Calculated properties

* GeS (Imma), at 3 GPa: rev-vdW-DF2 average DOS within approximately ±0.2 eV of the Fermi level 0.060 states/eV per atom
* C40H24S2 (P-1), at 3 GPa: rVV10 directionally averaged hole effective mass (harmonic mean) 0.560 m0